DFT results

formula & functional & hole barrier from MgO into Ca$_{2}$Si [eV] & electron barrier from Ca$_{2}$Si into MgO [eV] \\
\hline
Fm-3m MgO(100) on Pnma Ca2Si(100) & r²SCAN+rVV10 with HSE06 band edges & -4.34 & 1.68 \\